Computed values

r2SCAN+rVV10//rev-vdW-DF2 run on adsorbed H2 on Al3Sc(111) (mixed Al/Sc termination, N precoverage 13.8 nm⁻²), 1.16 nm² of surface per periodic cell (remark: the same calculation in rev-vdW-DF2 missed its lab check on clean surfaces; the surface itself rearranges; the layer rearranges into a lower form than its reference; the layer is metastable) finished: adsorption energy E_ads (negative = bound) = -0.08 eV
r2SCAN ΔSCF on r2SCAN+rVV10 geometries run on Si(100)-(2×1) with every dimer capped by one OH and one H, the OH groups aligned on one side of the row, C atom (in CH3; bonded to 3 H, and to Si of the surface) of reacted AlMe3 (split into C2H7AlO (with OH from the slab, on O) and CH3 (on Si)), θ = 0.85 nm⁻² (remark: its lab check passed, but had no case like this; other products may be lower) finished: carbon 1s ionisation energy referred to the adsorbate-free surface's vacuum level after calibration against a single measured line = 288.35 eV
TASK on r2SCAN+rVV10 geometries run on a shorted capacitor of polar (Pca21) Hf0.5Zr0.5O2 (001) between Si-ended WSi2(001) electrodes, 8 cation planes thick, ordered alloy, tetragonal WSi2 strained to fit the film, abrupt single-domain model, polarization counted from cubic fluorite (remark: the same calculation in HSE06 missed its lab check) finished: electron Schottky barrier height with polarization pointing away from the interface = 1.87 eV, n-type Schottky barrier with polarisation pointing towards the interface = 2.59 eV, Schottky barrier for holes ΦBp (P away from the contact) = 3.49 eV, p-type Schottky barrier with polarisation pointing towards the interface = 2.77 eV
PBEsol ΔSCF on r2SCAN+rVV10 geometries run on Ru(0001)-(2×2) with 0.25 ML of O in hcp sites, Cl atom (bonded to 3 Ru of the surface) of reacted SnCl4 (split into Cl3Sn (on O and Ru) and Cl (on Ru)), θ = 0.99 nm⁻² (remark: not checked against measurements; other products may be lower) finished: Cl 2p3/2 BE shift (after adding the work function of the surface without adsorbates, reference: Cl attached to Sn in SnCl4 vapor) = -2.35 eV
ωB97M-V//ωB97X-D3(BJ) run on gas-phase bond fission of TaCl5 yielding TaCl4 + Cl (remark: not checked against measurements) finished: bond dissociation energy at 0 K = 3.52 eV
r2SCAN+rVV10 run on a-C:H with 36 at.% H (modeled as C96H54), one H2O molecule, most favorable site in one cell, center to nearest glass atom 2.35 Å before insertion, shortest contact after insertion 1.95 Å for H–H (remark: not checked against measurements; the glass is a bond-switching model; for the intact gas, which may also react with the glass) finished: energy of solution from the gas phase (negative if energetically favourable) = -0.45 eV, change in zero-point energy on dissolution = 0.05 eV
ωB97M-V/SMD//B3LYP-D4 run on the aqueous cleavage of the Ge-Ge bond of GeH(SiH3)2-GeH3 (a cluster model of SiGe) by HF2⁻, 3 further explicit waters, etchant at 1 mol/L, an alternative to the lowest path found, direct path with no adduct (remark: this method missed its lab check; ωB97M-V's barriers for Ge and SiGe are far above those from measured etch rates) finished: maximum Gibbs energy rise from the reactants or any minimum to a later transition state at 25 °C = 167.6 kJ/mol
HSE run on monoclinic HfO2 (P21/c), Al on Hf's site next to a vacancy of O, in its lowest form at each charge (remark: the supercell may bias an open shell's anisotropy; not checked against measurements) finished: dE_f/dε for biaxial strain in the (001) plane, tension positive, q = 0 = 111 meV/%, formation energy change per unit tensile strain under [100] uniaxial stress, defect charge 0 = 14 meV/%
ωB97M-V/SMD//B3LYP-D4 run on HCl attack on a TiF3-OTi(OH)3 cluster representing TiO2 with Ti–O bond rupture in aqueous medium, reactants plus 3 explicit H2O, preformed etchant complex conc. 1 M, incoming group attaches to the metal first (remark: this method missed its lab check; includes the metal's uptake of water; the metal may hold too few waters; forms with a further bridge, which can be much lower, were left out) finished: Gibbs free energy of the product complex relative to the separated reactants at 25 °C = -18.4 kJ/mol
ωB97M-V//ωB97X-D3(BJ) run on gas-phase oxidative addition of Si2H6 to Ru(CH2CHCHCH2)(CO)2 to form Ru(CH2CHCHCH2)(SiH3)2(CO)2 (remark: this method missed its lab check on transition metals' reaction enthalpies; the bond is only partly broken in the product) finished: reaction enthalpy ΔHr (298 K) = -148.7 kJ/mol, molar Gibbs energy change on reaction at 100 °C and a pressure of 1 bar = -76.9 kJ/mol, molar Gibbs energy change on reaction at 200 °C and a pressure of 1 bar = -57.5 kJ/mol, molar Gibbs energy change on reaction at 300 °C and a pressure of 1 bar = -38.2 kJ/mol, molar Gibbs energy change on reaction at 400 °C and a pressure of 1 bar = -19.1 kJ/mol
RPBE run on cobalt (P6_3/mmc), O interstitial, ferromagnetic phase, O at its ground-state site, 6 Co in its first shell finished: Bader charge on O = -1.10 e, V_Bader(O) = 7.5 Å³, magnetic moment on the O atom = 0.17 μ_B, net magnetic moment change vs. the perfect lattice = 0.1 μ_B
r²SCAN run on H segregated to the coincidence interface between Cu(111) and C-terminated 3C-SiC(-1-1-1), interfacial solute density of one atom per 0.72 nm², 13:9 surface cells in coincidence at 13.9°, SiC side strained by -1.4% and -1.4% (remark: not checked against measurements; an idealized interface, with no sites tried inside the SiC; includes a transfer of charge that parted faces wouldn't have) finished: bulk-to-free-surface segregation energy of an interstitial solute, bulk Cu to SiC fracture surface (negative ⇒ segregation favoured) = -2.51 eV
GGA-PBEsol run on B2 nickel monoaluminide (Pm-3m), Mn-on-Ni substitution (remark: not checked against measurements) finished: relaxation volume ΔV_rel = 0.6 Å³, m_loc (solute) = 0.0 μ_B, defect-induced magnetic moment change ΔM = 0.0 μ_B, formation energy sensitivity to equibiaxial tensile strain in the (001) plane, ∂E_form/∂ε = -4 meV/%, strain derivative of the defect formation energy under uniaxial tension along [100] = -1 meV/%
HSE run on bixbyite indium(III) oxide, Zn-on-In substitution, charge +1, spin 1, on the In site with 6 O at a mean 2.19 Å, about C2 symmetry, nucleus: In with 6 O at 2.11 to 2.25 Å, 4.36 Å from the atom with the most spin, mean of 2 alike (remark: a lower, rearranged state exists) finished: CQ(¹¹⁵In) = -142 MHz, EFG asymmetry parameter η = 0.16, N↑ − N↓ in the atom's Voronoi cell = 0.000 electrons, net s-electron spin within the atom's projector augmented-wave sphere = -0.001 electrons, d-orbital spin population in the atom's PAW sphere = 0.001 electrons
ωB97M-V//ωB97X-D3(BJ) run on gaseous c-C3H6, name: cyclopropane finished: C 2p contribution to the orbital from which the electron is removed in vertical ionisation = 90 %, H 1s contribution to the orbital from which the electron is removed in vertical ionisation = 8 %, RMS radius of the orbital vacated by vertical ionization = 1.4 Å
ωB97X-D3(BJ) run on the product complex of the gas-phase ligand exchange Ir(C2H4)2Cp + Al(CH3)3 → Ir(C2H4)2(CH3) + Al(CH3)2Cp, singlet finished: distance between the Al and C atoms that become bonded in the reaction = 2.29 Å, Mayer bond order of the new Al–C bond made by the reaction = 0.53
ωB97M-V/SMD//B3LYP-D4 with 12 explicit outer waters plus a DLPNO-CCSD(T) correction found without them run on [Sb(OH)3](aq) + H⁺(aq) + Cl⁻(aq) = [SbCl(OH)2](aq) + H2O (remark: not checked against measurements, and ωB97M-V/SMD's mean absolute error on binding constants is 1.8 log units) finished: log K value for the reaction at 25 °C = 0.4
rev-vdW-DF2 run on AlCl3I(a) → AlCl3(a) + I(a) on the Al-terminated (110) face of Al3Ta (remark: this method missed its lab check) finished: energy barrier for the surface reaction from the adsorbed initial state = 0.53 eV
rev-vdW-DF2 run on ring species CH2CHCHCHCHCH adsorbed on TiSi(210) with Si as the outermost layer (b axis shortest, a axis longest) finished: adsorbate net charge from Bader charge analysis = -1.22 e, work function change upon adsorption at one adsorbate per 0.97 nm² = -0.51 eV, highest adsorbate normal-mode frequency (harmonic approximation) = 3091 cm⁻¹
PBEsol ΔSCF on HSE06 geometries run on SiO2 on Si0.5Ge0.5(001) biaxially strained to the Si lattice constant, Si atom (bonded to 1 H at 1.47 Å and 3 O at 1.61 to 1.64 Å; 3.6 Å into the amorphous SiO2 from the interface) in a stack (remark: atoms' shifts narrowly missed their lab check; one small model of the interface; the alloy is an ordered stand-in; the frozen core made Si's shifts 12% too large in test molecules; includes this model's interface dipole) finished: Si 2p binding energy shift relative to the average inside the Si0.5Ge0.5 layer = 3.40 eV, Si 2p BE shift due to initial-state effects, relative to the average BE inside the Si0.5Ge0.5 = 1.06 eV, final-state screening component of the Si 2p XPS shift from the mean line in the bulk-like region of the Si0.5Ge0.5 = 2.34 eV
r2SCAN+rVV10 run on MFM capacitor at V = 0 (film: Pca21 Hf0.5Zr0.5O2 (001), both electrodes: RuO2 (100) with O termination), 8 cation planes thick, ordered alloy, rutile RuO2 strained to fit the film, abrupt single-domain model, polarization counted from cubic fluorite (remark: not checked against measurements; sensitive to spin; the film became distorted at an interface) finished: D-field in the middle of the film = 30.6 μC/cm2
LAK on r2SCAN geometries run on a-GaZnO (Ga:Zn = 1:2), Zn atom (bonded to 4 O; 3.83 Å from the defect) at an O vacancy (charge 0; the missing O was bonded to 2 Ga and 1 Zn; nearest metals Ga at 1.5 Å, Ga at 1.6 Å, Zn at 2.0 Å, Zn at 2.7 Å and Zn at 3.6 Å) (remark: such values missed their lab check; a learned potential made the glass) finished: ⁶⁷Zn quadrupolar coupling constant C_Q = -22.4 MHz
LC-ωPBE-D3(BJ)/SMD//B3LYP-D4 with no outer waters and a literature proton hydration energy run on the aqueous equilibrium [SbCl2(OH)(H2O)] + Cl⁻ + H⁺ ⇌ [SbCl3(H2O)] + H2O (remark: not checked against measurements, and ωB97M-V/SMD's mean absolute error on binding constants is 8.1 log units) finished: log K value for the reaction at 25 °C = 7.4
unimolecular rate theory on ωB97M-V//PBE0-D3(BJ) run on gaseous HfCpCl3, 10 Pa in 100 Pa of N2 (remark: this method missed its lab check on main-group rates) finished: log10 of an upper bound on the summed rates of all one-step unimolecular decomposition channels in s⁻¹ at 100 °C = -40.1, log10 of an upper bound on the summed rates of all one-step unimolecular decomposition channels in s⁻¹ at 200 °C = -27.3, log10 of an upper bound on the summed rates of all one-step unimolecular decomposition channels in s⁻¹ at 300 °C = -18.9, log10 of an upper bound on the summed rates of all one-step unimolecular decomposition channels in s⁻¹ at 400 °C = -13.1, conservative (lower-bound) decomposition temperature, total one-step unimolecular rate of 0.01 s⁻¹ = 735 °C